Simulation summary

Fe9ZnGe2 (1 1 2) surface (space group P4/mmm) by r²SCAN => surface energy 2.01 J/m2
CdZn3S4 (space group P-43m), (110) surface by r²SCAN+rVV10 => surface energy 0.65 J/m2
InB3O6 (1 1 -1) surface (space group C2) by r²SCAN => surface energy 0.81 J/m2
Ta12MoO33 (1 1 0) surface (space group C2) by r²SCAN => surface energy 1.06 J/m2
GeAs3Se6 (01-12) surface (space group R3) by r²SCAN+rVV10 => surface energy 0.23 J/m2
Sc6Pd5 (space group Immm), (100) surface by r²SCAN => surface energy 1.27 J/m2
PrCrSe3 (1 0 3) surface (space group Pnma) by r²SCAN+rVV10 => surface energy 0.94 J/m2
Fe6Co (space group R-3m), (01-15) surface by r²SCAN => surface energy 2.63 J/m2
Pd13Ge2 (-2 1 1) surface (space group P-1) by r²SCAN+rVV10 => surface energy 1.84 J/m2
DyGa3 (1 1 1) surface (space group Pm-3m) by r²SCAN => surface energy 0.95 J/m2
TiW7 (0 0 1) surface (space group P4/mmm) by r²SCAN+rVV10 => surface energy 4.38 J/m2
ZnF2 (space group Pbcn), (221) surface by r²SCAN => surface energy 0.66 J/m2
Mn2Fe3 (1 1 2) surface (space group C2/c) by r²SCAN => surface energy 1.93 J/m2
Mg3InN (2 1 1) surface (space group Pm-3m) by r²SCAN => surface energy 1.08 J/m2
Ga3AlSb4 (3 3 1) surface (space group P-43m) by r²SCAN (remark: may be polar) => surface energy 0.73 J/m2
BiNb2O6F (1 1 2) surface (space group Imma) by r²SCAN => surface energy 0.45 J/m2